1. O vacancy near the amorphous Al$_2$O$_3$/β-Ga$_2$O$_3$($\bar{2}$01) interface, 0.8 Å into the β-Ga2O3 from interface 2, at a site bonded to 3 Ga: DFT-HSE06 (remark: one site in one model; a metastable level; this method missed its lab check) ε(+1/0) − E$_{VBM}$(β-Ga$_2$O$_3$) 2.71 eV, transition level below conduction band of β-Ga2O3 (+1/0) 1.48 eV, (+1/0) charge transition level above the a-Al$_2$O$_3$ VBM 2.00 eV, CTL (+1/0) depth below the a-Al$_2$O$_3$ CBM 3.44 eV